Simulation summary

When tetragonal intermetallic HfCoGa5 [P4/mmm] is calculated with DFT (PBE), the density is 8.563 g/cm³, the mean distance to the nearest neighbour is 2.572 Å, the lattice constant a is 4.146 Å, the lattice constant c is 6.610 Å and the mean distance from the Hf site to its 12 nearest neighbours is 2.900 Å.

When rock-salt PbSe [Fm-3m] is calculated with DFT (PBEsol), the density is 8.362 g/cm³, the mean distance to the nearest neighbour is 3.051 Å, the lattice constant a is 6.103 Å and the mean distance from the Se site to its 6 nearest neighbours is 3.051 Å. In the lab, it shows a density of 8.15 g/cm³ (cubic) and a = 6.12 Å (rock-salt, 300 K).

When tetragonal calcium mercury arsenide (CaHg2As2) [I4/mmm] is calculated with DFT (PBEsol), the density is 7.917 g/cm³, the mean distance to the nearest neighbour is 2.713 Å, the lattice constant a is 4.020 Å, the lattice constant c is 15.34 Å and the mean distance from the Ca site to its 16 nearest neighbours is 3.630 Å.

When hexagonal bismuth gallium indium oxide (Bi2GaInO6) [P-6m2] is calculated with DFT (PBEsol), the density is 8.082 g/cm³, the mean distance to the nearest neighbour is 2.092 Å, the lattice constant a is 3.675 Å, the lattice constant c is 12.27 Å and the mean distance from the In site to its 2 nearest neighbours is 2.121 Å.

We ran DFT (PBEsol) on cubic tin zinc hafnium oxide (SnZn3Hf4O12) [Im-3] (+0.8% [110] uniaxial strain) and found that its density is 8.593 g/cm³, its mean distance to the nearest neighbour is 2.079 Å, its shortest distance from O to its first shell of neighbours is 2.020 Å, its longest distance from O to its first shell of neighbours is 2.079 Å and its mean transverse strain is -0.264 %.

When rhombohedral CrNiC2O6 [R-3] is calculated with DFT (PBE), the density is 3.996 g/cm³, the mean distance to the nearest neighbour is 1.465 Å, the lattice constant a is 4.682 Å, the lattice constant c is 15.15 Å and the mean distance from the Cr site to its 6 nearest neighbours is 2.088 Å.

We ran DFT (PBEsol) on tetragonal cadmium gallium oxide [I-4] and found that its density is 5.244 g/cm³, its mean distance to the nearest neighbour is 1.895 Å, its lattice constant a is 4.909 Å, its lattice constant c is 8.300 Å and its mean distance from the O site to its 3 nearest neighbours is 1.964 Å. As measured, CdGa2O4 (spinel, Fd-3m) has a density of 6.62 g/cm³ (X-ray density).

When trigonal platinum cobalt nickel silicide (PtCoNiSi6) [P3m1] is calculated with DFT (PBEsol), the density is 6.456 g/cm³, the mean distance to the nearest neighbour is 2.311 Å, the lattice constant a is 3.850 Å, the lattice constant c is 9.641 Å and the mean distance from the Pt site to its 8 nearest neighbours is 2.466 Å.

We ran DFT (r2SCAN) on monoclinic Mg2Cd2CaZnSe6 [Cm] and found that its density is 4.231 g/cm³, its mean distance to the nearest neighbour is 2.568 Å, its lattice constant a is 15.94 Å, its lattice constant b is 4.278 Å, its lattice constant c is 10.17 Å and its β of the conventional cell is 105.3 °.

We ran DFT (PBEsol) on orthorhombic Mg3HgSTe3 [Pmm2] and found that its density is 4.634 g/cm³, its mean distance to the nearest neighbour is 2.628 Å, its lattice constant a is 4.451 Å, its lattice constant b is 8.957 Å, its lattice constant c is 6.186 Å and its mean distance from the Mg site to its 4 nearest neighbours is 2.723 Å.

When cubic barium titanium tin oxide (Ba2TiSnO6) [Fm-3m] is calculated with DFT (PBEsol), the density is 6.715 g/cm³ and the mean distance to the nearest neighbour is 2.160 Å.

We ran rev-vdW-DF2 on hexagonal tantalum molybdenum sulfide (TaMoS4) [P-6m2] and found that its density is 6.027 g/cm³, its mean distance to the nearest neighbour is 2.443 Å, its lattice constant a is 3.245 Å, its lattice constant c is 12.24 Å and its mean distance from the S site to its 3 nearest neighbours is 2.443 Å.

When rhombohedral Sc2CO [R3m] is calculated with DFT (PBE), the density is 3.212 g/cm³, the mean distance to the nearest neighbour is 2.101 Å, the lattice constant a is 3.553 Å, the lattice constant c is 16.73 Å and the mean distance from the Sc site to its 4 nearest neighbours is 2.148 Å.

We ran DFT (PBEsol) on tetragonal intermetallic Al2Ru [I4/mcm] (external pressure of 9 GPa) and found that its density is 5.501 g/cm³, its mean distance to the nearest neighbour is 2.478 Å and its mean distance from the Ru site to its 10 nearest neighbours is 2.543 Å. As measured, Al2Ru (Fddd) at ambient pressure has a density of 6.206 g/cm³ (X-ray).

We ran DFT (PBEsol) on monoclinic Na6SiWO8 [P2] and found that its density is 4.232 g/cm³, its mean distance to the nearest neighbour is 1.952 Å, its lattice constant a is 5.274 Å, its lattice constant b is 6.626 Å, its lattice constant c is 5.619 Å and its β of the conventional cell is 107.3 °.

We ran DFT (PBEsol) on trigonal zirconium tantalum silicide (ZrTa2Si3) [P-3m1] and found that its density is 8.532 g/cm³, its mean distance to the nearest neighbour is 2.575 Å, its lattice constant a is 3.680 Å, its lattice constant c is 8.916 Å and its mean distance from the Si site to its 6 nearest neighbours is 2.594 Å.

When orthorhombic intermetallic Co3Ag3Sn2 [Pmm2] is calculated with DFT (PBEsol), the density is 9.965 g/cm³, the mean distance to the nearest neighbour is 2.635 Å, the lattice constant a is 4.515 Å, the lattice constant b is 5.670 Å, the lattice constant c is 4.803 Å and the mean distance from the Co site to its 12 nearest neighbours is 2.778 Å.

We ran DFT (PBEsol) on monoclinic lithium bismuthate [C2/m] and found that its density is 6.436 g/cm³, its mean distance to the nearest neighbour is 2.106 Å, its lattice constant a is 5.325 Å, its lattice constant b is 10.09 Å, its lattice constant c is 5.222 Å and its β of the conventional cell is 104.0 °.

When WTaS4 [P-3m1] is calculated with PBE+D3(BJ), the density is 7.538 g/cm³, the mean distance to the nearest neighbour is 2.436 Å, the lattice constant a is 3.227 Å, the lattice constant c is 24.08 Å and the mean distance from the Ta site to its 6 nearest neighbours is 2.450 Å.

We ran DFT (PBE) on cubic potassium lithium oxide (KLi7O4) [P-43m] and found that its density is 2.048 g/cm³, its mean distance to the nearest neighbour is 2.090 Å, its lattice constant a is 4.973 Å and its mean distance from the K site to its 10 nearest neighbours is 2.434 Å.

When wurtzite zinc telluride is calculated with DFT-LDA, the density is 5.915 g/cm³, the mean distance to the nearest neighbour is 2.600 Å, the lattice constant a is 4.235 Å, the lattice constant c is 6.975 Å and the mean distance from the Zn site to its 4 nearest neighbours is 2.601 Å. In experiments on it, a = 4.31, c = 7.09 Å (wurtzite, 298 K). In experiments on ZnTe (F-43m), the density is 5.636 g/cm³ (300 K).

We ran rVV10 on triclinic Sn4SSe3 [P-1] (remark: doubtful: the k-mesh, or the interpolation on it, may be too coarse) and found that its density is 5.561 g/cm³, its mean distance to the nearest neighbour is 2.944 Å, its lattice constant a is 6.026 Å, its lattice constant b is 6.026 Å and its lattice constant c is 12.94 Å.

We ran rVV10 on hexagonal tungsten tin telluride (WSn3Te8) [P-6m2] and found that its density is 6.911 g/cm³, its mean distance to the nearest neighbour is 3.029 Å, its lattice constant a is 4.010 Å, its lattice constant c is 26.93 Å and its mean distance from the Sn site to its 6 nearest neighbours is 3.118 Å.

When rhombohedral ScInC3N6 [R3c] is calculated with DFT (PBEsol), the density is 3.064 g/cm³, the mean distance to the nearest neighbour is 1.403 Å, the lattice constant a is 6.025 Å, the lattice constant c is 28.95 Å and the mean distance from the Sc site to its 6 nearest neighbours is 2.191 Å.

When trigonal hafnium(III) chloride [P-31m] is calculated with rev-vdW-DF2, the density is 5.079 g/cm³, the mean distance to the nearest neighbour is 2.509 Å, the lattice constant a is 5.995 Å, the lattice constant c is 5.985 Å and the mean distance from the Hf site to its 6 nearest neighbours is 2.509 Å.

When monoclinic aluminum indium nitride (Al5InN6) [P2/m] is calculated with DFT (PBEsol), the density is 5.106 g/cm³, the mean distance to the nearest neighbour is 2.038 Å, the lattice constant a is 5.110 Å, the lattice constant b is 2.939 Å, the lattice constant c is 7.228 Å and the β of the conventional cell is 90.02 °.

When SiGa [P63mc] is calculated with DFT (r2SCAN), the density is 3.831 g/cm³, the mean distance to the nearest neighbour is 2.369 Å, the lattice constant a is 3.714 Å and the shortest distance from Ga to another atom is 2.369 Å.

When Ta2WMoSe8 [Imm2] is calculated with r2SCAN+rVV10, the density is 8.172 g/cm³, the mean distance to the nearest neighbour is 2.563 Å, the lattice constant a is 3.384 Å, the lattice constant b is 26.08 Å, the lattice constant c is 5.863 Å and the mean distance from the Ta site to its 6 nearest neighbours is 2.581 Å.

When orthorhombic titanium vanadium oxide (TiVO4) [Cmmm] is calculated with DFT (PBE), the density is 4.353 g/cm³, the mean distance to the nearest neighbour is 1.934 Å, the lattice constant a is 6.513 Å, the lattice constant b is 6.573 Å, the lattice constant c is 2.901 Å and the shortest distance from V to another atom is 1.925 Å.

We ran DFT (PBE) on rhombohedral KSbS2 [R-3m] and found that its density is 3.505 g/cm³, its mean distance to the nearest neighbour is 2.906 Å, its lattice constant a is 4.072 Å, its lattice constant c is 22.27 Å and its mean distance from the Sb site to its 6 nearest neighbours is 2.806 Å. Measurements on KSbS2 (monoclinic, C2/c) find a density of 3.26 g/cm³ (X-ray density).

We ran DFT (PBEsol) on Hf4Ir7Co [C2/m] and found that its density is 18.38 g/cm³, its mean distance to the nearest neighbour is 2.653 Å, its lattice constant a is 8.773 Å, its lattice constant b is 5.185 Å, its lattice constant c is 8.968 Å and its β of the conventional cell is 110.2 °.

We ran DFT (PBE) on Ti4Cr2AlSn [R-3m] and found that its density is 5.835 g/cm³, its mean distance to the nearest neighbour is 2.670 Å, its lattice constant a is 4.456 Å, its lattice constant c is 21.90 Å and its mean distance from the Cr site to its 14 nearest neighbours is 2.913 Å.